* HfZrO4 in No. 2, Re_Zr, alloy with ordered site occupancies: DD-RSH-CAM (remark: spin-orbit coupling matters here, and is left out; less sure for a partly filled d or f shell; an unsure finite-size correction) (5−/4−) charge transition level above the VBM 5.81 eV, (5−/4−) charge transition level below the CBM 0.72 eV
* ferroelectric SrBi2Ta2O9, substitutional iridium impurity at the bismuth site: r2SCAN with HSE06 band edges (remark: spin-orbit coupling matters here, and is left out; less sure for a partly filled d or f shell; the host's gap is unsure) (0/1+) charge transition level above the VBM 1.99 eV, (0/1+) charge transition level below the CBM 1.78 eV
* Al4Sb3As in No. 215, Ru_Al, alloy with ordered site occupancies: HSE06 hybrid DFT (remark: spin-orbit coupling matters here, and is left out; less sure for a partly filled d or f shell) (0/1+) charge transition level above the VBM 0.40 eV, (0/1+) charge transition level below the CBM 1.02 eV, (1−/0) charge transition level above the VBM 1.07 eV, (1−/0) charge transition level below the CBM 0.35 eV
* luzonite-type Ga3AlAs4, Ti_Ga, alloy with ordered site occupancies: r2SCAN with HSE06 band edges (remark: less sure for a partly filled d or f shell; this method missed its lab check) (0/1+) charge transition level above the VBM 0.64 eV, (0/1+) charge transition level below the CBM 1.03 eV, (1−/0) charge transition level above the VBM 1.36 eV, (1−/0) charge transition level below the CBM 0.31 eV
* zincblende SiC, Al_Si–Al_Si complex, lowest-energy configuration for each charge state: r2SCAN meta-GGA (remark: the pair may not be bound; not checked against measurements) (2−/1−) charge transition level above the VBM 0.65 eV, pressure coefficient of the energy separation from the VBM up to the (-1/-2) level 3 meV/GPa, linear pressure coefficient of E_CBM − ε(-1/-2) -6 meV/GPa
* 2H-MoTe2 in No. 194, N_i: DD-RSH-CAM (remark: a lower state may be missing; this method missed its lab check) (0/1+) charge transition level above the VBM 0.35 eV, (0/1+) charge transition level below the CBM 0.79 eV
* Mg3CdTe4 in No. 215, Sb_Te, alloy with ordered site occupancies: DD-RSH-CAM (remark: spin-orbit coupling matters here, and is left out; a charge may not be stable; this method missed its lab check) (2+/3+) charge transition level above the VBM 0.41 eV, (2+/3+) charge transition level below the CBM 2.95 eV, (1+/2+) charge transition level above the VBM 0.46 eV, (1+/2+) charge transition level below the CBM 2.89 eV
* Al2SbAs in P-4m2, Se on As's site, an ordered alloy: r2SCAN+rVV10 with HSE06 band edges + a hydrogenic model with r2SCAN's band mass (remark: spin-orbit coupling matters here, and is left out; this method missed its lab check) (0/1+) charge transition level above the VBM 1.31 eV, (0/1+) charge transition level below the CBM 0.02 eV
* rutile SnO2, Al_Sn–Al_Sn complex, lowest-energy configuration for each charge state: HSE06 hybrid DFT (remark: not checked against measurements) (1−/0) charge transition level above the VBM 0.63 eV, pressure coefficient of the energy separation from the VBM up to the (0/-1) level -6 meV/GPa, linear pressure coefficient of E_CBM − ε(0/-1) 61 meV/GPa
* YAl3N4 in No. 8, Ce_Al, ordered compound, not a random alloy, Wyckoff site 2a, 4 × N at d_avg = 1.96 Å: G₀W₀@r2SCAN + r2SCAN relaxation energies (remark: less sure for a partly filled d or f shell; the host's gap may be too narrow; a doubtful quasiparticle; not converged with the cell's size; not checked against measurements) (0/1+) charge transition level above the VBM 1.78 eV
* Al7BN8 in Cm, Ba on Al's site, an ordered alloy, on the 4b site with 4 N neighbours at a mean 1.90 Å: DD-RSH-CAM (remark: this method missed its lab check) (2+/3+) charge transition level above the VBM 1.31 eV, (2+/3+) charge transition level below the CBM 4.59 eV, (0/2+) charge transition level above the VBM 2.02 eV, (0/2+) charge transition level below the CBM 3.88 eV
* wurtzite GaN in No. 186, Ca_Ga–F_N complex, lowest-energy configuration for each charge state: DD-r2SCAN (remark: not checked against measurements) (1−/1+) charge transition level above the VBM 3.36 eV, pressure coefficient of the energy separation from the VBM up to the (+1/-1) level 2 meV/GPa, linear pressure coefficient of E_CBM − ε(+1/-1) 36 meV/GPa
* α-Al2O3 in No. 167, Si_Al–H_i complex, total spin moment of 1 μB in the +1 charge state and 0 μB in the 0 charge state, with a metastable structure in the +1 charge state: r2SCAN meta-GGA (remark: one charge is never the lowest (negative U); this method missed its lab check) (0/1+) charge transition level above the VBM 3.33 eV, (0/1+) charge transition level below the CBM 3.82 eV
* quartz-type GeO2, substitutional cerium impurity at the germanium site: DD-RSH-CAM (remark: less sure for a partly filled d or f shell; the host's gap may be too wide; not checked against measurements) (0/1+) charge transition level above the VBM 2.80 eV, (0/1+) charge transition level below the CBM 5.58 eV, (1−/0) charge transition level above the VBM 6.53 eV, (1−/0) charge transition level below the CBM 1.85 eV
* Sb substituting for S in free-standing monolayer 1T-ZrS2: HSE06 hybrid DFT (remark: such values missed their lab check) (1−/0) charge transition level above the VBM 1.40 eV, (1−/0) charge transition level below the CBM 0.65 eV, vacuum-referenced (0/-1) charge transition level -5.71 eV
* diamond cubic Si, Pt_Si–F_i complex, lowest-energy configuration for each charge state: DD-r2SCAN (0/1+) charge transition level above the VBM 0.61 eV, pressure coefficient of the energy separation from the VBM up to the (+1/0) level 26 meV/GPa, linear pressure coefficient of E_CBM − ε(+1/0) -43 meV/GPa